r²SCAN gives CaIn2Si2O8 (space group P21/c) a main component V_zz of the EFG tensor at Ca of 3.04 ×10²¹ V/m², a Ca quadrupolar asymmetry parameter η_Q of 0.96, a magnitude of the Ca quadrupole coupling constant of 3.00 MHz, a maximum calcium nuclear quadrupole resonance (NQR) frequency of 0.579 MHz, a main component V_zz of the EFG tensor at In of -5.02 ×10²¹ V/m² and an In quadrupolar asymmetry parameter η_Q of 0.64.

r²SCAN gives La2Cu7Al12 (space group P-3) a main component V_zz of the EFG tensor at La of -6.92 ×10²¹ V/m², a La quadrupolar asymmetry parameter η_Q of 0.00, a magnitude of the La quadrupole coupling constant of 34.5 MHz and a maximum lanthanum nuclear quadrupole resonance (NQR) frequency of 7.39 MHz.

r²SCAN gives L12 LaTl3 (space group Pm-3m) a main component V_zz of the EFG tensor at La of 0.00 ×10²¹ V/m², a main component V_zz of the EFG tensor at Tl of 28.3 ×10²¹ V/m² and a Tl quadrupolar asymmetry parameter η_Q of 0.00.

r²SCAN predicts that CoZn (space group P4/mmm) has a main component V_zz of the EFG tensor at Co of -4.05 ×10²¹ V/m², a Co quadrupolar asymmetry parameter η_Q of 0.00, a magnitude of the Co quadrupole coupling constant of 41.1 MHz, a maximum cobalt nuclear quadrupole resonance (NQR) frequency of 8.82 MHz, a main component V_zz of the EFG tensor at Zn of -4.24 ×10²¹ V/m² and a Zn quadrupolar asymmetry parameter η_Q of 0.00.